Q: What does HSE06 give for Zr2GaN in R-3m, rhombohedral?
A: The compression modulus is 155 GPa.

Q: What does SevenNet-l3i5 (machine-learned potential) give for Ti3TaRu2 in P4/mmm, tetragonal?
A: The compression modulus is 202 GPa.

Task: estimate the PBEsol result for Pd6CuAs in I4/mmm, tetragonal.
Answer: compression modulus 190 GPa

Q: What does PET-OMat-S+D3(BJ) (machine-learned potential) give for BaPdSe2 in Cmcm?
A: The compression modulus is 40 GPa.

Task: estimate the PBEsol result for V2FeNiSn2 in I-42d, tetragonal.
Answer: compression modulus 160 GPa

Q: What does PBEsol give for ordered Ba0.5Sr1.5CuSi2O7 in Cm, monoclinic?
A: The compression modulus is 92 GPa.

Task: estimate the r2SCAN result for InVO4 in I41/a, tetragonal.
Answer: compression modulus 166 GPa
Experimentally, InVO4 (CrVO4-type, Cmcm) has a bulk modulus of 69 GPa.

Task: estimate the PBEsol result for BaTa2As2O11 in R-3m, rhombohedral.
Answer: compression modulus 80 GPa

Task: estimate the Stillinger-Weber (force field) result for ordered ZnSe0.25S0.5Te0.25 in I-4, tetragonal.
Answer: compression modulus 82 GPa

Q: What does MEAM (force field) give for Zr5Ag in P4/mmm, tetragonal?
A: The compression modulus is 98 GPa.

Task: estimate the PBEsol result for Ag5F3Br2 in C2/m.
Answer: compression modulus 52 GPa

Task: estimate the MEAM (force field) result for Ag2Cu3 in P4/mmm, tetragonal.
Answer: compression modulus 131 GPa

Task: estimate the PET-OMat-S (machine-learned potential) result for MnPd4Zn3 in Pmmm, orthorhombic.
Answer: compression modulus 136 GPa

Task: estimate the PBEsol result for V4CoOs3 in Im-3m.
Answer: compression modulus 292 GPa

Task: estimate the PBEsol result for Zr4Sn2CN in P-3m1, trigonal.
Answer: compression modulus 146 GPa

Q: What does SevenNet-l3i5 (machine-learned potential) give for MnFe4PtNi4 in P4mm, tetragonal (remark: doubtful: it relaxed to a cell whose proportions differ from the given one's by over 8%)?
A: The compression modulus is 251 GPa.

Q: What does PBEsol give for HfNb7C6Si2 in P3m1, trigonal?
A: The compression modulus is 249 GPa.

Task: estimate the PET-OMat-S (machine-learned potential) result for MnFe2MgN in P4/mmm, tetragonal.
Answer: compression modulus 56 GPa

Task: estimate the PBEsol result for Al2GeTe in I-42d, tetragonal.
Answer: compression modulus 54 GPa

Task: estimate the PET-OMat-S (machine-learned potential) result for BaMnCoP2 in I-4m2.
Answer: compression modulus 79 GPa

Task: estimate the MACE-MPA-0 (machine-learned potential) result for Hf2ZrRu3Ge2Si in Amm2, orthorhombic.
Answer: compression modulus 213 GPa

Q: What does MACE-MPA-0 (machine-learned potential) give for Ru2Ni3Cu2 in R3m, rhombohedral?
A: The compression modulus is 195 GPa.

Q: What does PET-OMat-S (machine-learned potential) give for Co2NiPd2Si10 in Immm, orthorhombic?
A: The compression modulus is 143 GPa.

Q: What does PET-MAD-S 1.6 (machine-learned potential) give for Cu3AuIn8 in P422, tetragonal?
A: The compression modulus is 64 GPa.

Task: estimate the PBEsol result for WTi3O8 in Immm, orthorhombic (remark: doubtful).
Answer: compression modulus 234 GPa

Task: estimate the PBEsol result for NiHfAs2 in Pnma.
Answer: compression modulus 132 GPa

Q: What does SevenNet-0 (machine-learned potential) give for ordered ZnSn0.5Ge0.5As2 in I-4, tetragonal?
A: The compression modulus is 52 GPa.

Q: What does PBEsol give for LuS2 in C2/m?
A: The compression modulus is 80 GPa.

Task: estimate the PBEsol result for SrAg2SbAs in P4/nmm, tetragonal.
Answer: compression modulus 67 GPa

Task: estimate the r2SCAN result for KLiTe in P4/nmm, tetragonal.
Answer: compression modulus 21 GPa

Q: What does PBEsol give for Cr2SbTe6 in P-31m, trigonal (remark: not the ground state)?
A: The compression modulus is 46 GPa.

Q: What does PET-MAD-S 1.6 (machine-learned potential) give for Rb2Cu2HfTe4 in C2/m, monoclinic?
A: The compression modulus is 33 GPa.